DFT-HSE06 gives Mg₄Zn₃ in P6/mmm a density of states within about 0.4 eV of the Fermi energy of 0.284 states/eV per atom.
MACE-MPA-0 (machine-learned potential) gives ordered ScMnSi₀.₇₅Ge₀.₂₅ in Pm an aggregate shear-wave velocity V_S of 3.336 km s⁻¹ and a Θ_D (elastic) of 437.3 K.